PBEsol gives CuHg2GaS4 in Fmm2 a volume of 21.6 Å³ per atom.

LDA predicts that CsPdC2N2Br in I4/mmm (remark: doubtful: it relaxed to a cell whose proportions differ from the given one's by over 8%) has a volume of 23.0 Å³ per atom.

PET-OMat-S (machine-learned potential) predicts that CoPd3 in R-3m (at 10 GPa) has a volume of 13.6 Å³ per atom.

r2SCAN gives MgCu4Sn in F-43m a volume of 14.2 Å³ per atom.